Simulation summary

LBO (lithium triborate) | DFT (r2SCAN) | density: 2.48 g/cm³ | energy above competing phases: -2 meV/atom | cohesive energy: 6.40 eV/atom; vs lab value: density = 2.474 g/cm³ (single crystal)
CsTlO2 (space group P63/mmc) | r²SCAN+rVV10 | density: 8.54 g/cm³ | energy above competing phases: -17 meV/atom | cohesive energy: 3.35 eV/atom
Pr2CuGaO6 (space group P21/c) | DFT (r2SCAN) | density: 7.29 g/cm³ | energy above competing phases: 35 meV/atom
BiNiO3 (space group Pm) | r²SCAN+U | density: 9.02 g/cm³ | energy above competing phases: 33 meV/atom
Ta2WC (space group P-3m1) | DFT (PBE) | density: 15.79 g/cm³ | cohesive energy: 8.26 eV/atom | states at Fermi level: 0.76 per eV per atom
CaPt (space group Cmcm) | DFT (PBE) | density: 8.36 g/cm³ | cohesive energy: 4.58 eV/atom | states at Fermi level: 0.18 per eV per atom
CsCuCl2 (space group R-3m) | r²SCAN+rVV10 | density: 3.61 g/cm³ | energy above competing phases: 79 meV/atom | cohesive energy: 3.32 eV/atom
TlCuCrF6 (space group C2/c) | r²SCAN+rVV10 | density: 5.51 g/cm³ | energy above competing phases: 21 meV/atom | cohesive energy: 4.18 eV/atom
Cs2Hg3Te4 (space group P42/mcm) | r²SCAN+rVV10 | density: 6.80 g/cm³ | energy above competing phases: 37 meV/atom | cohesive energy: 2.12 eV/atom
KNiO2 (space group P2/m) | r²SCAN+rVV10 | density: 4.49 g/cm³ | energy above competing phases: 142 meV/atom | cohesive energy: 4.12 eV/atom
MgCrP (space group Pnma) | DFT (r2SCAN) | density: 3.76 g/cm³ | energy above competing phases: 80 meV/atom | cohesive energy: 3.37 eV/atom
Rb2AgRhCl6 (space group Fm-3m) | r²SCAN+rVV10 | density: 3.99 g/cm³ | energy above competing phases: -7 meV/atom | cohesive energy: 3.33 eV/atom
K5HCl4 (space group I4/m) | r²SCAN+rVV10 | density: 1.93 g/cm³ | energy above competing phases: 11 meV/atom | cohesive energy: 3.10 eV/atom
Tl3VSe4 (space group I-43m) | r²SCAN+rVV10 | density: 7.05 g/cm³ | energy above competing phases: -48 meV/atom | cohesive energy: 3.48 eV/atom
Rb3MnO3 (space group C2/m) | DFT (r2SCAN) | density: 4.28 g/cm³ | energy above competing phases: 37 meV/atom | cohesive energy: 3.62 eV/atom
Ra2NdBiO6 (space group R-3m) | DFT (r2SCAN) | density: 8.18 g/cm³ | energy above competing phases: 126 meV/atom
potassium tetrafluoroaurate (KAuF4) (space group I4/mcm) | DFT (r2SCAN) | density: 5.07 g/cm³ | cohesive energy: 3.26 eV/atom; vs lab value: density = 5.07 g/cm³ (KBrF4 type, powder, X-ray density)
Cs2FeCl4 (space group Pnma) | r²SCAN+rVV10 | density: 3.42 g/cm³ | energy above competing phases: 8 meV/atom | cohesive energy: 3.56 eV/atom
Ra2MgMoO6 (space group P-3m1) | r²SCAN+rVV10 | density: 7.26 g/cm³ | energy above competing phases: 151 meV/atom | cohesive energy: 5.54 eV/atom
Ge3Te2Se (space group Cm) | r²SCAN+D4 | density: 5.76 g/cm³ | energy above competing phases: 36 meV/atom
BaNiF5 (space group P42/mmc) | r²SCAN+U | density: 3.90 g/cm³
BiPt2Te3 (space group P-3m1) | r²SCAN+rVV10 | density: 10.71 g/cm³ | energy above competing phases: 4 meV/atom | cohesive energy: 4.11 eV/atom | states at Fermi level: 0.40 per eV per atom
Tl2Mn3Se4 (space group C222) | r²SCAN+rVV10 | density: 6.46 g/cm³ | energy above competing phases: 7 meV/atom | cohesive energy: 3.64 eV/atom
Li4BiSe2I3 (space group P3m1) | r²SCAN+D4 | density: 5.02 g/cm³ | energy above competing phases: 23 meV/atom
ScFe2Co3 (space group P4/mmm) | DFT (r2SCAN) | density: 7.26 g/cm³ | energy above competing phases: 49 meV/atom | cohesive energy: 4.79 eV/atom | states at Fermi level: 0.17 per eV per atom
metatitanic acid (TiO(OH)2) (space group Cm) | r²SCAN+rVV10 | density: 2.84 g/cm³ | energy above competing phases: 50 meV/atom | cohesive energy: 5.20 eV/atom
Sr3Fe2O5 (space group Immm) | DFT (r2SCAN) | density: 5.23 g/cm³ | energy above competing phases: 50 meV/atom | cohesive energy: 5.29 eV/atom
manganese chromate (MnCrO4) (space group Cmmm) | DFT (PBE) | density: 4.97 g/cm³ | energy above competing phases: 11 meV/atom | cohesive energy: 5.20 eV/atom | states at Fermi level: 0.14 per eV per atom
Ti2CO (space group C2/m) | DFT (r2SCAN) | density: 5.15 g/cm³ | energy above competing phases: 21 meV/atom | cohesive energy: 6.89 eV/atom | states at Fermi level: 0.34 per eV per atom
In2IrO6 (space group P42/mnm) | DFT (r2SCAN) | density: 7.79 g/cm³ | cohesive energy: 4.50 eV/atom
Ni2Al2Si (space group P2/m) | DFT (r2SCAN) | density: 5.12 g/cm³ | energy above competing phases: 15 meV/atom | cohesive energy: 4.82 eV/atom | states at Fermi level: 0.21 per eV per atom
LuHfNbO6 (space group Cm) | DFT (r2SCAN) | density: 8.61 g/cm³ | energy above competing phases: 101 meV/atom | cohesive energy: 7.25 eV/atom